First-principles data

CuTi2As3 in No. 115; PET-OMat-S (machine-learned potential); lowest optical phonon at the zone centre (negative if imaginary) 77.40 cm⁻¹
Al2Se5 in No. 87; PET-MAD-S 1.6 (machine-learned potential); volume 25.3 Å³/atom
Rb2AuCl in No. 63; DFT-PBEsol; volume 35.4 Å³/atom
SrAg2SiS4 in No. 23; DFT-PBEsol; lowest optical phonon at the zone centre (negative if imaginary) 51.70 cm⁻¹
Pd2CuAl3 in No. 164; DFT-PBEsol; lowest optical phonon at the zone centre (negative if imaginary) 90.35 cm⁻¹
Sr2CaSnTe4 in No. 10; AM05; computed band gap 1.65 eV
PbGe2Si2 in No. 160, cell parameters taken from SnGe2Si2; DFT (LDA); density of states within about 0.2 eV of the Fermi level 0.081 states/eV per atom
Ca2PbWO6 in No. 12; DFT-PBEsol; volume 14.1 Å³/atom
SrAl2H2 in No. 164; DFT-HSE06; density of states within about 0.2 eV of the Fermi level 0.033 states/eV per atom
ZrTaAl4 in No. 216; DFT-r2SCAN; formation energy -0.42 eV/atom
Sc5AlN6 in No. 65; DFT-r2SCAN (remark: without LO-TO splitting); highest zone-center phonon frequency 649 cm-1
Pd2AgSn2 in No. 164; PET-OMAD-S (machine-learned potential); formation energy -0.40 eV/atom
PdNi2Sn4 in No. 166, at a pressure of 16 GPa; HSE12; density of states within about 0.2 eV of the Fermi level 0.223 states/eV per atom
Sc2NbAlC in P4/mmm; r2SCAN+SOC; density of states within about 0.2 eV of the Fermi level 0.539 states/eV per atom
Al2SeSTe in No. 9, cell parameters taken from Ga2SeSTe; DFT-HSE06 (remark: without LO-TO splitting); highest zone-center phonon frequency 458 cm-1
ZrTi2O6 in No. 8, at a pressure of 7.5 GPa; DFT-r2SCAN (remark: without LO-TO splitting); highest zone-center phonon frequency 836 cm-1
LuNi4Ga in No. 216; HSE12s; bulk modulus 152 GPa
LiIBr2 in P63/mmc, -2% uniaxial strain along [1-100]; DFT-r2SCAN (remark: doubtful); mean electronic relative permittivity 4.488; long-wavelength refractive index (mean over directions) 2.119
ordered HgSe0.25Te0.75 in No. 121; DFT-r2SCAN; volume 33.9 Å³/atom
Rb2AuH5 in I4mm, +1.2% biaxial strain in the (001) plane; DFT-PBEsol; energy relative to the unstrained cell 0.373 meV/atom; mean in-plane stress, positive in tension 0.260 GPa
HfNbC in No. 160, cell parameters taken from TiNbC; DFT-PBEsol; density of states within about 0.2 eV of the Fermi level 0.619 states/eV per atom; mean Fermi velocity 4.026 10⁵ m/s
Sc2Ni2Ge in No. 71, +3% equibiaxial strain in (010); DFT-PBEsol (remark: without LO-TO splitting); highest zone-center phonon frequency 276 cm-1
AgCu2Ga in No. 123, cell parameters taken from RhCu2Ga; DFT-r2SCAN (remark: doubtful: differences from other cells or methods may come from unequal k-meshes, smearings or other settings; without LO-TO splitting); highest zone-center phonon frequency 253 cm-1
WGeSi in No. 12; DFT-r2SCAN; phonon-limited resistivity at 300 K 16.1 μΩ cm
Te2Se in No. 186, at a pressure of 6 GPa; r2SCAN+D3(BJ); lowest optical phonon at the zone centre (negative if imaginary) 33.40 cm⁻¹
TlCdRhCl6 in No. 149, +1% (10-10) biaxial strain, out-of-plane dimension fixed; DFT-PBEsol; lowest optical phonon at the zone centre (negative if imaginary) 28.34 cm⁻¹
NaBiSeTe in R3m; DFT-r2SCAN; mean electron effective mass 0.18 m_e
MgSb2O6 in No. 162; DFT-HSE06; lowest optical phonon at the zone centre (negative if imaginary) 127.5 cm⁻¹
ordered Ta0.5Nb0.5As2 in No. 8, [001] axis strained uniaxially by -3%; DFT-PBEsol; energy relative to the unstrained cell 12.79 meV/atom; uniaxial stress, positive in tension -7.286 GPa
Sr2Lu2Cu2Se3S3 in No. 8, [010] axis strained uniaxially by -1.5%; DFT-PBEsol (remark: without LO-TO splitting); highest zone-center phonon frequency 288 cm-1
C15 TiCr2, under +1.12% shear between [001] and [110]; HSE12 (remark: without LO-TO splitting); highest zone-center phonon frequency 409 cm-1
MgGa5 in No. 189; DFT-PBEsol (remark: without LO-TO splitting); highest zone-center phonon frequency 214 cm-1